formula  space group  case  functional  remark  energy of substitution [eV]
W2MoSi6  C2/m  As substituting for Si (next to 2 Mo, 5 Si and 3 W), 1 in 30  r2SCAN  -  1.19
LiF  Fm-3m  H substituting for F, 1 in 27  PBEsol  doubtful: it includes the strain energy of another functional's geometry  5.15
SnSi3 (tin silicide)  P1, #1  B incorporated on the Si sublattice (site 9 of 9), 1 in 18  SevenNet-0 (machine-learned potential)  -  0.42
CsAl3  F222  Sn substituting for Al (4-fold site), 1 in 18  PBE  -  -0.26
Hf3ZrO8 (hafnium zirconium oxide)  Amm2, #38  Sc incorporated on the Hf sublattice (site 1 of 2), 1 in 6  r2SCAN  doubtful  3.04
InGaAsSb  R3m  P substituting for As, under +1.5% of biaxial strain in the (0001) plane (on the ordered crystal's own axes), 1 in 7  PET-MAD-S 1.6 (machine-learned potential)  -  0.23
Al2PAs  R3m, #160  Hg incorporated on the Al sublattice (next to 1 As and 3 P), under +4.5% of biaxial strain in the (0001) plane ({111} on the underlying cubic axes), 1 in 14  BLYP  doubtful: it includes the strain energy of another functional's geometry  2.01
Zr4H7O  P-43m  Hf substituting for Zr, 1 in 8  r2SCAN  doubtful: it includes the strain energy of another functional's geometry  0.25
Cs3Rb3Cl3IBr2  Cmm2, #35  S incorporated on the Br sublattice, 1 in 6  PBEsol  -  3.08
NbSnS2Se2  P3m1, #156  Bi incorporated on the S sublattice (next to 3 Nb), 1 in 8  PBE+D3(BJ)  -  1.93
W3MoS8 (tungsten molybdenum sulfide)  Pmm2, #25  Br incorporated on the S sublattice (site 2 of 4), 1 in 16  r2SCAN+rVV10  doubtful: it includes the strain energy of another functional's geometry  1.99
Ge2Si3  Imm2  Ga substituting for Ge (site 2 of 4), 1 in 12  rev-vdW-DF2  doubtful: it includes the strain energy of another functional's geometry  0.43
AuCuSnBi  P3m1  Ga substituting for Sn, 1 in 9  PBE+D3  doubtful: it includes the strain energy of another functional's geometry  -0.01
CuAu-type InGaAs2  -  Zn incorporated on the Ga sublattice, 1 in 8  vdW-DF  doubtful: it includes the strain energy of another functional's geometry  0.74
Y2TaNbO8 (yttrium tantalum niobium oxide)  C2, #5  P incorporated on the O sublattice (site 4 of 4), 1 in 16  PBEsol  -  7.46
Cd3SSe2  R3  As substituting for S (site 2 of 2), 1 in 4  PBE  -  2.22
WMo3SeTe7  P3m1, #156  As incorporated on the Te sublattice (site 5 of 7), 1 in 28  PBE  doubtful: it includes the strain energy of another functional's geometry  0.55
NbSF2  P4/mmm  Ta substituting for Nb, 1 in 8  RPBE  doubtful: it includes the strain energy of another functional's geometry  0.09
SnGeO4  P-42_1m, #113  Ta incorporated on the Sn sublattice, 1 in 4  PBEsol  doubtful  -2.68
zeta′-Ag2Ga  -  Cd incorporated on the Ga sublattice (site 1 of 2), 1 in 9  PET-MAD-S 1.6 (machine-learned potential)  -  -0.08
copper dialuminide  I4/mmm, #139  Ag incorporated on the Cu sublattice, 1 in 9  MACE-MPA-0 (machine-learned potential)  doubtful: it includes the strain energy of another functional's geometry  0.48
NaCl-type hafnium carbide  -  Zr incorporated on the Hf sublattice, 1 in 16  r2SCAN  doubtful: it includes the strain energy of another functional's geometry  0.25
rutile-type zirconia  -  F incorporated on the O sublattice, 1 in 16  LDA  doubtful: it includes the strain energy of another functional's geometry  1.05
Cd3ZnSe4 (cadmium zinc selenide)  P-43m, #215  Sb incorporated on the Se sublattice, 1 in 16  PBEsol  -  2.25